DFT results

At the r2SCAN+rVV10 level, a (110)-oriented surface of MgHg$_3$Se$_4$ (P$\bar{4}$3m) (Hg$_2$Se$_2$-terminated, with MgHgSe$_2$ beneath, from the bulk band edges) shows an E$_{vac}$ − E$_{CBM}$ of 5.58 eV. According to r2SCAN, a (010)-oriented surface of CsH$_3$P$_2$O$_6$ (P$\bar{1}$) (terminated by a half-occupied layer of H$_2$O$_2$, with Cs (out of CsH) and O beneath and, on the other side, terminated by H (out of CsH), with a half-occupied layer of H$_2$O$_2$ and O beneath) has an averaged surface energy E$_{surf}$ of 0.34 J m⁻², a filled surface-state position with respect to the VB maximum of 0.30 eV and a half the trace of the mean surface stress tensor (tensile positive) of 0.3 N/m. According to HSE06, a random solid solution of CuAl(Te$_{0.625}$S$_{0.375}$)$_2$ (I$\bar{4}$2d) has a calculated band gap E$_g$ of 2.03 eV. According to r2SCAN, a neutral Ca vacancy in Ca5Au3 (I4/mcm) (site 4c at 0 0 0, Ca-rich) has an E$_f$ of 1.15 eV. At the r2SCAN+U level, a neutral O vacancy in Sr$_6$YFe(BO$_3$)$_6$ (R$\bar{3}$) (Wyckoff position 18f (0.05, 0.16, 0.39), in the O-rich limit) shows a change in total magnetic moment of -2 μB. According to r2SCAN, the (10-11) surface of YPtP (P-6m2) (ending in Pt over Y and, on the other side, ending in P over Y) has an averaged surface energy E$_{surf}$ of 1.22 J m⁻² and a half the trace of the mean surface stress tensor (tensile positive) of 0.5 N/m. At the r2SCAN level, the (111) surface of SrC2-II (C2/c) (ending in C over Sr) shows a filled surface-state position with respect to the VB maximum of 0.19 eV and a direction-averaged surface stress (tensile positive) of 0.3 N/m. At the r2SCAN with HSE06 band edges level, F on O's site in MgSeO4 (Pnma) (site 8d at 0.12 0.05 0.33) shows a ZPL for capture of a valence-band hole (initial charge state 0) of 2.94 eV, a relaxation energy for hole capture in charge state 0 of 1.94 eV, a mean phonon energy ħω for hole capture at q = 0 of 45 meV, a lower bound on the HR factor for hole capture at charge 0 of 42.8, a classical NMP hole-capture barrier (initial charge state 0) of 0.13 eV and a PL band maximum ħω_max for radiative capture of a VBM hole in charge state 0 of 1.01 eV. According to r2SCAN, S hopping between interstitial positions in zinc-blende boron nitride (F$\bar{4}$3m) (doubly positive, unpaired electrons: 2) (remark: If the spin changes on the way, to 0 unpaired electrons, the barrier in r2SCAN could be as low as 4.10 eV; If the spin changes on the way, to 0 unpaired electrons, the barrier in HSE06 could be as low as 4.08 eV) has a migration energy (E$_m$) for three-dimensional transport of 4.83 eV. According to r2SCAN, a dilute B solute on N's site in MgZr5N6 (C2/m) (remark: with a chemical potential of -2.79 eV for the replaced atom) has a solution energy E$_{sol}$ (elemental solute reference) of 0.25 eV. At the HSE06 level, the (121) surface of Ba2ScGaO5 (Imma) (ending in Sc2O3 over O, from the bulk band edges) shows an ionization energy of 5.90 eV. According to r2SCAN, a random alloy of V0.5Mn0.5B2 (P6/mmm) has an average V–B bond length of 2.30 Å and an average Mn–B bond length of 2.30 Å.